amorphous In-Ga oxide (In:Ga = 2:1), O atom (bonded to 2 In and 1 Ga at 1.86 to 2.09 Å), defect-free, quenched sample 7; LAK on r2SCAN geometries (remark: such values missed their lab check; a learned potential made the glass); ¹⁷O quadrupole coupling C_Q (eQV_zz/h) 4.86 MHz
amorphous gallium zinc oxide with an atomic Ga:Zn ratio of 5:1, O atom (bonded to 3 Ga; 3.73 Å from the defect) at interstitial H (charge -1; as a hydroxyl; nearest metals Zn at 2.3 Å, Ga at 2.3 Å, Ga at 2.4 Å, Ga at 2.7 Å and Ga at 3.0 Å); HSE06 on r2SCAN geometries (remark: such values missed their lab check; a learned potential made the glass; metals trap two of the electrons; includes a lasting rearrangement of the glass); ¹⁷O quadrupole coupling C_Q (eQV_zz/h) 5.51 MHz
amorphous indium gallium oxide with an atomic In:Ga ratio of 1:2, O atom (bonded to 2 In and 1 Ga at 1.84 to 2.16 Å), defect-free, melt-quenched sample 4; r2SCAN with semicore states (remark: such values missed their lab check; a learned potential made the glass); ¹⁷O quadrupole coupling C_Q (eQV_zz/h) 6.12 MHz
amorphous Ga-Zn oxide (Ga:Zn = 1:2), O atom (of a hydroxyl; neighbours Ga at 1.91 Å (which has 4 O), Zn at 2.06 Å (4 O), Zn at 2.15 Å (4 O); H at 0.980 Å; 0.98 Å from the defect) at interstitial H (charge -1; as a hydroxyl; nearest metals Ga at 2.4 Å, Zn at 2.4 Å, Zn at 2.5 Å, Zn at 2.6 Å and Zn at 2.7 Å); LAK on r2SCAN geometries (remark: such values missed their lab check; a learned potential made the glass; metals trap two of the electrons, and in HSE06 such forms are almost never as stable as charge +1); ¹⁷O quadrupole coupling C_Q (eQV_zz/h) -5.70 MHz; electric field gradient asymmetry parameter 0.74
amorphous InGaZnO_x (In/Ga/Zn molar ratio 4/1/1), O atom (bonded to 1 In, 1 Ga and 2 Zn; 3.35 Å from the defect) at interstitial H (charge -1; as H on metal; nearest metals Zn at 1.8 Å, In at 1.8 Å, Zn at 3.2 Å, Ga at 3.4 Å and Ga at 3.7 Å); LAK on r2SCAN geometries (remark: such values missed their lab check; a learned potential made the glass; usually not the lowest form at this charge; includes a lasting rearrangement of the glass); ¹⁷O quadrupole coupling C_Q (eQV_zz/h) -3.52 MHz
amorphous form of InGaZnO4, O atom (neighbours In at 2.06 Å (which has 4 O), In at 2.07 Å (4 O), In at 2.17 Å (6 O); 2.48 Å from the defect) at an O vacancy (charge +2; the missing O was bonded to 3 In; nearest metals In at 2.1 Å, In at 2.2 Å, In at 2.4 Å, Ga at 3.2 Å and In at 3.3 Å); LAK on r2SCAN geometries (remark: such values missed their lab check; a learned potential made the glass); ¹⁷O quadrupole coupling C_Q (eQV_zz/h) 6.43 MHz; electric field gradient asymmetry parameter 0.23
amorphous InGaZnO_x (In/Ga/Zn molar ratio 1/3/2), O atom (bonded to 1 In and 2 Ga at 1.84 to 2.22 Å), defect-free, melt-quenched sample 8; r2SCAN with semicore states (remark: such values missed their lab check; a learned potential made the glass); ¹⁷O quadrupole coupling C_Q (eQV_zz/h) 4.29 MHz
amorphous gallium zinc oxide with an atomic Ga:Zn ratio of 1:1, O atom (bonded to 1 Ga and 3 Zn; 3.52 Å from the defect) at an O vacancy holding two H (charge 0; as two H on metals; the missing O was bonded to 2 Ga and 1 Zn; nearest metals Ga at 1.7 Å, Ga at 2.9 Å, Ga at 3.1 Å, Zn at 3.6 Å and Ga at 3.7 Å); r²SCAN (remark: such values missed their lab check; a learned potential made the glass; includes a lasting rearrangement of the glass); ¹⁷O quadrupole coupling C_Q (eQV_zz/h) -3.49 MHz; electric field gradient asymmetry parameter 0.36
amorphous InGaZnO_x (In/Ga/Zn molar ratio 1/1/4), O atom (bonded to 2 Ga and 2 Zn; 3.15 Å from the defect) at interstitial H (charge -1; as H on metal; nearest metals Zn at 1.8 Å, Ga at 1.8 Å, Zn at 2.2 Å, Zn at 2.5 Å and Zn at 2.7 Å); LAK on r2SCAN geometries (remark: such values missed their lab check; a learned potential made the glass; usually not the lowest form at this charge); ¹⁷O quadrupole coupling C_Q (eQV_zz/h) 0.99 MHz
amorphous indium zinc oxide with an atomic In:Zn ratio of 1:5, O atom (bonded to 4 Zn; 3.50 Å from the defect) at an O vacancy (charge +2; the missing O was bonded to 4 Zn; nearest metals Zn at 1.9 Å, Zn at 1.9 Å, Zn at 2.1 Å, Zn at 2.3 Å and Zn at 3.4 Å); HSE06 on r2SCAN geometries (remark: such values missed their lab check; a learned potential made the glass; includes a lasting rearrangement of the glass); ¹⁷O quadrupole coupling C_Q (eQV_zz/h) -2.26 MHz
amorphous indium gallium oxide with an atomic In:Ga ratio of 1:5, O atom (bonded to 1 In and 2 Ga; 2.98 Å from the defect) at an O vacancy (charge +2; the missing O was bonded to 1 In and 2 Ga; nearest metals Ga at 2.5 Å, In at 2.7 Å, In at 3.4 Å, Ga at 3.6 Å and Ga at 3.7 Å); HSE06 on r2SCAN geometries (remark: such values missed their lab check; a learned potential made the glass; includes a lasting rearrangement of the glass); ¹⁷O quadrupole coupling C_Q (eQV_zz/h) 5.08 MHz
amorphous indium gallium oxide with an atomic In:Ga ratio of 3:1, O atom (bonded to 4 In at 2.13 to 2.64 Å), defect-free, melt-quenched sample 8; LAK on r2SCAN geometries (remark: such values missed their lab check; a learned potential made the glass); ¹⁷O quadrupole coupling C_Q (eQV_zz/h) 3.97 MHz